Relaxed structures from a DFT study of Ni(cyclo[CCHCHCHCH]) adsorbed on Si-terminated NiSi2(111) precovered with 15.6 Ni per nm²

They can include metastable forms and reference structures, such as a clean host or a free molecule. Learned potentials proposed many of the starting structures, and made any amorphous part.

A slab (C5H4Ni55Si72), relaxed in rev-vdW-DF2 with the first 54 atoms held:
136
Lattice="11.5344 0 0 -5.7672 9.9891 0 0 0 30" pbc="T T F"
Si 0 2.22 6
Si 3.845 2.22 6
Si 7.69 2.22 6
Si -1.922 5.55 6
Si 1.922 5.55 6
Si 5.767 5.55 6
Si -3.845 8.879 6
Si 0 8.879 6
Si 3.845 8.879 6
Ni 1.922 1.11 6.785
Ni 5.767 1.11 6.785
Ni 9.612 1.11 6.785
Ni 0 4.44 6.785
Ni 3.845 4.44 6.785
Ni 7.69 4.44 6.785
Ni -1.922 7.769 6.785
Ni 1.922 7.769 6.785
Ni 5.767 7.769 6.785
Si 0 0 7.57
Si 3.845 0 7.57
Si 7.69 0 7.57
Si -1.922 3.33 7.57
Si 1.922 3.33 7.57
Si 5.767 3.33 7.57
Si -3.845 6.659 7.57
Si 0 6.659 7.57
Si 3.845 6.659 7.57
Si 1.922 1.11 9.139
Si 5.767 1.11 9.139
Si 9.612 1.11 9.139
Si 0 4.44 9.139
Si 3.845 4.44 9.139
Si 7.69 4.44 9.139
Si -1.922 7.769 9.139
Si 1.922 7.769 9.139
Si 5.767 7.769 9.139
Ni 0 0 9.924
Ni 3.845 0 9.924
Ni 7.69 0 9.924
Ni -1.922 3.33 9.924
Ni 1.922 3.33 9.924
Ni 5.767 3.33 9.924
Ni -3.845 6.659 9.924
Ni 0 6.659 9.924
Ni 3.845 6.659 9.924
Si 0 2.22 10.709
Si 3.845 2.22 10.709
Si 7.69 2.22 10.709
Si -1.922 5.55 10.709
Si 1.922 5.55 10.709
Si 5.767 5.55 10.709
Si -3.845 8.879 10.709
Si 0 8.879 10.709
Si 3.845 8.879 10.709
Si -1.908 3.324 12.299
Si 1.933 3.321 12.284
Si 5.783 3.323 12.282
Si -3.83 6.653 12.284
Si 0.009 6.652 12.284
Si 3.858 6.653 12.292
Si -5.755 9.984 12.284
Si -1.91 9.983 12.285
Si 1.936 9.985 12.282
Ni 3.858 2.218 13.033
Ni 7.693 2.207 13.044
Ni 1.924 5.537 13.04
Ni 5.792 5.536 13.039
Ni -3.835 8.873 13.041
Ni 0.017 8.871 13.034
Ni 3.857 8.885 13.039
Ni 0.023 2.206 13.051
Ni -1.911 5.556 13.053
Si 1.947 1.103 13.949
Si 5.767 1.098 13.937
Si 9.624 1.121 13.937
Si -0.008 4.421 13.938
Si 3.861 4.448 13.911
Si 7.718 4.423 13.937
Si -1.906 7.775 13.95
Si 1.948 7.76 13.912
Si 5.762 7.753 13.913
Si 0.047 2.183 15.419
Si 7.667 2.189 15.403
Si 3.87 2.26 15.365
Si 1.893 5.519 15.381
Si 5.839 5.513 15.397
Si -1.92 5.584 15.42
Si -3.889 8.838 15.357
Si 0.06 8.859 15.366
Si 3.86 8.937 15.398
Ni 3.869 4.496 16.147
Ni 1.999 7.733 16.149
Ni 2.003 1.08 16.208
Ni 5.746 1.08 16.195
Ni 9.613 1.167 16.185
Ni -0.036 4.399 16.184
Ni 7.755 4.379 16.186
Ni 5.71 7.718 16.155
Ni -1.89 7.823 16.209
Ni -3.892 8.836 17.539
Ni 7.638 2.172 17.637
Ni 3.866 2.27 17.567
Ni 1.902 5.52 17.595
Ni 5.851 5.536 17.623
Ni 0.066 8.853 17.567
Ni 3.886 8.939 17.624
Ni 0.064 2.135 17.652
Ni -1.949 5.626 17.652
Si -1.9 9.987 17.758
Si -1.911 3.321 17.999
Si 3.857 6.653 17.959
Si 1.927 3.307 18.204
Si 5.786 3.31 18.247
Si -0.002 6.651 18.202
Si 7.694 0.001 18.261
Si -3.814 6.686 18.51
Si -5.715 9.979 18.508
Ni 9.623 1.136 18.743
Ni -0.019 4.414 18.709
Ni 7.73 4.414 18.742
Ni 3.861 4.46 18.68
Ni 1.959 7.75 18.678
Ni 5.728 7.732 18.719
Ni 5.665 1.038 18.859
Ni 2.063 1.056 18.853
Ni -1.885 7.895 18.855
Ni -4.019 8.764 19.914
C 4.435 0.326 20.139
C 3.205 0.961 20.606
C -1.395 8.934 20.606
H 3.126 2.044 20.739
H -0.496 8.323 20.735
C 2.473 0.013 21.432
C -2.582 8.771 21.43
H 1.659 0.28 22.107
H -2.757 7.93 22.103

A slab (C5H4Ni55Si72), relaxed in rev-vdW-DF2 with the first 54 atoms held:
136
Lattice="11.5344 0 0 -5.7672 9.9891 0 0 0 30" pbc="T T F"
Si 0 2.22 6
Si 3.845 2.22 6
Si 7.69 2.22 6
Si -1.922 5.55 6
Si 1.922 5.55 6
Si 5.767 5.55 6
Si -3.845 8.879 6
Si 0 8.879 6
Si 3.845 8.879 6
Ni 1.922 1.11 6.785
Ni 5.767 1.11 6.785
Ni 9.612 1.11 6.785
Ni 0 4.44 6.785
Ni 3.845 4.44 6.785
Ni 7.69 4.44 6.785
Ni -1.922 7.769 6.785
Ni 1.922 7.769 6.785
Ni 5.767 7.769 6.785
Si 0 0 7.57
Si 3.845 0 7.57
Si 7.69 0 7.57
Si -1.922 3.33 7.57
Si 1.922 3.33 7.57
Si 5.767 3.33 7.57
Si -3.845 6.659 7.57
Si 0 6.659 7.57
Si 3.845 6.659 7.57
Si 1.922 1.11 9.139
Si 5.767 1.11 9.139
Si 9.612 1.11 9.139
Si 0 4.44 9.139
Si 3.845 4.44 9.139
Si 7.69 4.44 9.139
Si -1.922 7.769 9.139
Si 1.922 7.769 9.139
Si 5.767 7.769 9.139
Ni 0 0 9.924
Ni 3.845 0 9.924
Ni 7.69 0 9.924
Ni -1.922 3.33 9.924
Ni 1.922 3.33 9.924
Ni 5.767 3.33 9.924
Ni -3.845 6.659 9.924
Ni 0 6.659 9.924
Ni 3.845 6.659 9.924
Si 0 2.22 10.709
Si 3.845 2.22 10.709
Si 7.69 2.22 10.709
Si -1.922 5.55 10.709
Si 1.922 5.55 10.709
Si 5.767 5.55 10.709
Si -3.845 8.879 10.709
Si 0 8.879 10.709
Si 3.845 8.879 10.709
Si -1.908 3.321 12.277
Si 1.932 3.32 12.278
Si 5.78 3.326 12.29
Si -3.829 6.657 12.285
Si 0.013 6.655 12.28
Si 3.855 6.656 12.286
Si -5.755 9.977 12.3
Si -1.911 9.981 12.283
Si 1.937 9.982 12.283
Ni 0.012 2.224 13.046
Ni 3.847 2.21 13.037
Ni 7.713 2.209 13.037
Ni -1.905 5.538 13.037
Ni 1.932 5.536 13.038
Ni 5.781 5.559 13.044
Ni 0.013 8.876 13.041
Ni -3.818 8.867 13.054
Ni 3.844 8.866 13.055
Si 1.921 1.095 13.934
Si 5.78 1.124 13.904
Si 9.639 1.092 13.936
Si 3.867 4.426 13.911
Si 7.693 4.425 13.907
Si 5.78 7.796 13.946
Si 0.012 4.439 13.964
Si -1.901 7.753 13.952
Si 1.926 7.753 13.953
Si 0.015 2.239 15.395
Si 3.809 2.181 15.391
Si 7.755 2.179 15.389
Si -1.948 5.512 15.36
Si 1.975 5.512 15.361
Si 5.78 5.612 15.384
Si -3.787 8.867 15.432
Si 0.016 8.935 15.353
Si 3.814 8.87 15.433
Ni 5.785 1.176 16.144
Ni 3.918 4.404 16.147
Ni 7.651 4.404 16.144
Ni 1.884 1.084 16.184
Ni 9.689 1.085 16.185
Ni 0.015 4.465 16.239
Ni -1.85 7.716 16.213
Ni 1.885 7.718 16.215
Ni 5.783 7.852 16.195
Ni 0.012 8.967 17.538
Ni 3.809 2.159 17.613
Ni 7.751 2.161 17.61
Ni 0.016 2.254 17.622
Ni -1.957 5.501 17.559
Ni 1.985 5.502 17.561
Ni 5.784 5.613 17.594
Si 0.015 6.636 17.573
Ni -3.704 8.858 17.68
Ni 3.733 8.853 17.681
Si 5.78 3.365 17.903
Si -5.754 9.967 18.013
Si -1.89 3.318 18.203
Si 1.921 3.32 18.211
Si -3.803 6.669 18.23
Si 3.833 6.665 18.24
Si -1.874 9.958 18.545
Si 1.903 9.955 18.54
Ni 1.911 1.088 18.744
Ni 9.649 1.089 18.74
Ni 5.785 1.224 18.68
Ni 3.885 4.415 18.671
Ni 7.679 4.415 18.672
Ni 5.782 7.798 18.709
Ni 0.013 4.553 18.852
Ni -1.713 7.617 18.852
Ni 1.74 7.619 18.852
Ni 0.007 9.204 19.899
C -0.695 5.267 20.739
C 0.72 5.275 20.741
C -1.153 6.66 20.665
C 1.165 6.672 20.666
C 0 7.522 20.682
H -2.141 6.958 21.036
H 2.147 6.981 21.043
H -1.312 4.446 21.108
H 1.346 4.46 21.108

A slab (C5H4Ni55Si72), relaxed in rev-vdW-DF2 with the first 54 atoms held:
136
Lattice="11.5344 0 0 -5.7672 9.9891 0 0 0 30" pbc="T T F"
Si 0 2.22 6
Si 3.845 2.22 6
Si 7.69 2.22 6
Si -1.922 5.55 6
Si 1.922 5.55 6
Si 5.767 5.55 6
Si -3.845 8.879 6
Si 0 8.879 6
Si 3.845 8.879 6
Ni 1.922 1.11 6.785
Ni 5.767 1.11 6.785
Ni 9.612 1.11 6.785
Ni 0 4.44 6.785
Ni 3.845 4.44 6.785
Ni 7.69 4.44 6.785
Ni -1.922 7.769 6.785
Ni 1.922 7.769 6.785
Ni 5.767 7.769 6.785
Si 0 0 7.57
Si 3.845 0 7.57
Si 7.69 0 7.57
Si -1.922 3.33 7.57
Si 1.922 3.33 7.57
Si 5.767 3.33 7.57
Si -3.845 6.659 7.57
Si 0 6.659 7.57
Si 3.845 6.659 7.57
Si 1.922 1.11 9.139
Si 5.767 1.11 9.139
Si 9.612 1.11 9.139
Si 0 4.44 9.139
Si 3.845 4.44 9.139
Si 7.69 4.44 9.139
Si -1.922 7.769 9.139
Si 1.922 7.769 9.139
Si 5.767 7.769 9.139
Ni 0 0 9.924
Ni 3.845 0 9.924
Ni 7.69 0 9.924
Ni -1.922 3.33 9.924
Ni 1.922 3.33 9.924
Ni 5.767 3.33 9.924
Ni -3.845 6.659 9.924
Ni 0 6.659 9.924
Ni 3.845 6.659 9.924
Si 0 2.22 10.709
Si 3.845 2.22 10.709
Si 7.69 2.22 10.709
Si -1.922 5.55 10.709
Si 1.922 5.55 10.709
Si 5.767 5.55 10.709
Si -3.845 8.879 10.709
Si 0 8.879 10.709
Si 3.845 8.879 10.709
Si -1.91 3.318 12.293
Si 1.934 3.323 12.284
Si 5.779 3.32 12.285
Si -3.832 6.652 12.282
Si 0.016 6.654 12.292
Si 3.855 6.654 12.289
Si -5.758 9.983 12.289
Si -1.908 9.983 12.285
Si 1.935 9.982 12.279
Ni 0.021 2.215 13.044
Ni 3.856 2.214 13.047
Ni 7.695 2.199 13.044
Ni -1.915 5.545 13.039
Ni 1.936 5.533 13.044
Ni 5.785 5.546 13.032
Ni -3.834 8.865 13.032
Ni 0.021 8.884 13.043
Ni 3.849 8.877 13.044
Si 1.933 1.09 13.925
Si 9.634 1.113 13.933
Si 0.006 4.436 13.931
Si 3.867 4.441 13.925
Si 7.699 4.416 13.915
Si 1.931 7.748 13.932
Si -1.898 7.772 13.915
Si 5.767 7.769 13.916
Si 5.772 1.107 13.98
Si 0.053 2.237 15.409
Si 3.825 2.232 15.372
Si 7.707 2.18 15.395
Si 1.933 5.495 15.409
Si -1.938 5.558 15.384
Si 5.809 5.558 15.375
Si -3.833 8.838 15.374
Si 0.043 8.883 15.393
Si 3.827 8.89 15.397
Ni 1.946 1.053 16.172
Ni 9.677 1.126 16.174
Ni 3.905 4.448 16.172
Ni 7.706 4.398 16.154
Ni -0.033 4.458 16.179
Ni 1.942 7.705 16.173
Ni -1.879 7.777 16.153
Ni 5.747 7.78 16.155
Ni 5.735 1.127 16.262
Ni 3.803 2.245 17.584
Ni 7.698 2.159 17.611
Ni 0.098 2.259 17.641
Ni 1.936 5.445 17.64
Ni -1.943 5.561 17.603
Ni 5.803 5.567 17.591
Ni -3.845 8.839 17.59
Ni 0.058 8.899 17.608
Ni 3.822 8.893 17.621
Si 5.781 3.31 18.004
Si -1.899 9.984 17.989
Si 0.014 0.002 18.082
Si -1.903 3.322 18.067
Si 0.016 6.645 18.07
Si 3.85 6.647 18.076
Si -3.838 6.654 18.301
Si 1.929 9.984 18.383
Ni 9.654 1.127 18.715
Si 1.936 3.322 18.692
Ni 7.691 4.403 18.689
Ni -0.025 4.453 18.748
Ni 1.929 7.723 18.714
Ni -1.891 7.786 18.688
Ni 5.756 7.775 18.727
Ni 1.957 1.037 18.761
Ni 3.923 4.449 18.761
Ni 5.757 1.108 18.905
Ni 3.609 2.362 20.016
C 5.275 1.374 20.721
H 6.029 3.475 21.086
H -1.98 9.694 21.078
C 4.085 0.735 21.261
C 5.266 2.721 21.266
C 3.323 1.695 21.988
C 4.058 2.93 21.991
H 2.356 1.529 22.457
H 3.742 3.857 22.463

A slab (C5H4Ni55Si72), relaxed in rev-vdW-DF2 with the first 54 atoms held:
136
Lattice="11.5344 0 0 -5.7672 9.9891 0 0 0 30" pbc="T T F"
Si 0 2.22 6
Si 3.845 2.22 6
Si 7.69 2.22 6
Si -1.922 5.55 6
Si 1.922 5.55 6
Si 5.767 5.55 6
Si -3.845 8.879 6
Si 0 8.879 6
Si 3.845 8.879 6
Ni 1.922 1.11 6.785
Ni 5.767 1.11 6.785
Ni 9.612 1.11 6.785
Ni 0 4.44 6.785
Ni 3.845 4.44 6.785
Ni 7.69 4.44 6.785
Ni -1.922 7.769 6.785
Ni 1.922 7.769 6.785
Ni 5.767 7.769 6.785
Si 0 0 7.57
Si 3.845 0 7.57
Si 7.69 0 7.57
Si -1.922 3.33 7.57
Si 1.922 3.33 7.57
Si 5.767 3.33 7.57
Si -3.845 6.659 7.57
Si 0 6.659 7.57
Si 3.845 6.659 7.57
Si 1.922 1.11 9.139
Si 5.767 1.11 9.139
Si 9.612 1.11 9.139
Si 0 4.44 9.139
Si 3.845 4.44 9.139
Si 7.69 4.44 9.139
Si -1.922 7.769 9.139
Si 1.922 7.769 9.139
Si 5.767 7.769 9.139
Ni 0 0 9.924
Ni 3.845 0 9.924
Ni 7.69 0 9.924
Ni -1.922 3.33 9.924
Ni 1.922 3.33 9.924
Ni 5.767 3.33 9.924
Ni -3.845 6.659 9.924
Ni 0 6.659 9.924
Ni 3.845 6.659 9.924
Si 0 2.22 10.709
Si 3.845 2.22 10.709
Si 7.69 2.22 10.709
Si -1.922 5.55 10.709
Si 1.922 5.55 10.709
Si 5.767 5.55 10.709
Si -3.845 8.879 10.709
Si 0 8.879 10.709
Si 3.845 8.879 10.709
Si -1.906 3.325 12.283
Si 1.934 3.319 12.294
Si 5.776 3.327 12.284
Si -3.832 6.656 12.284
Si 0.014 6.655 12.29
Si 3.855 6.656 12.29
Si -5.753 9.98 12.285
Si -1.913 9.98 12.286
Si 1.934 9.986 12.283
Ni 0.007 2.206 13.044
Ni 3.862 2.207 13.043
Ni 7.702 2.219 13.035
Ni -1.909 5.544 13.037
Ni 1.935 5.542 13.047
Ni 5.78 5.547 13.036
Ni -3.833 8.871 13.044
Ni 0.013 8.879 13.041
Ni 3.855 8.881 13.041
Si 1.934 1.097 13.931
Si 5.778 1.103 13.943
Si 9.625 1.103 13.948
Si 0.007 4.426 13.927
Si 3.862 4.429 13.925
Si 7.702 4.451 13.929
Si -1.913 7.765 13.925
Si 1.935 7.768 13.926
Si 5.78 7.767 13.926
Si 7.702 2.252 15.343
Si 0.025 2.194 15.395
Si 3.846 2.199 15.393
Si 1.935 5.529 15.394
Si -1.908 5.557 15.386
Si 5.781 5.561 15.386
Si -3.831 8.863 15.413
Si -0.001 8.866 15.386
Si 3.874 8.866 15.388
Ni 1.942 1.08 16.176
Ni 5.81 1.106 16.205
Ni 9.6 1.104 16.21
Ni 0 4.415 16.166
Ni 3.882 4.42 16.164
Ni 7.705 4.454 16.186
Ni -1.907 7.766 16.17
Ni 1.94 7.778 16.169
Ni 5.786 7.766 16.172
Ni 7.704 2.243 17.541
Ni 0.017 2.184 17.618
Ni 3.856 2.186 17.616
Ni 1.937 5.529 17.604
Ni -1.938 5.568 17.609
Ni 5.812 5.568 17.608
Ni -3.833 8.854 17.646
Ni -0.016 8.877 17.613
Ni 3.893 8.877 17.616
Si 1.94 9.975 17.642
Si -1.879 3.35 17.914
Si 5.753 3.35 17.904
Si 0.018 6.647 18.146
Si 3.858 6.645 18.143
Si 1.937 3.313 18.217
Si -5.759 9.986 18.236
Si -1.902 9.986 18.216
Si 7.704 6.624 18.273
Ni 1.938 1.098 18.744
Ni -0.002 4.431 18.698
Ni 3.876 4.429 18.698
Ni -1.899 7.757 18.747
Ni 1.938 7.772 18.702
Ni 5.855 1.118 18.814
Ni 9.551 1.12 18.818
Ni 5.772 7.755 18.751
Ni 7.703 4.294 18.85
Ni 1.938 9.74 19.868
C 7.708 2.801 20.052
C 6.54 2.06 20.53
C 8.874 2.061 20.539
H 5.572 2.549 20.689
H 9.842 2.547 20.702
C 6.993 0.965 21.379
C 8.415 0.965 21.383
H 6.348 0.402 22.054
H 9.055 0.401 22.062
